orthorhombic Sr3C (space group Cmme, orthorhombic)
functional: N12
density of states within about 0.2 eV of the Fermi energy: 1.075 states/eV per atom

Sc5Pt4In (space group P4/mmm)
functional: vdW-DF
remark: doubtful
density of states within about 0.2 eV of the Fermi energy: 0.651 states/eV per atom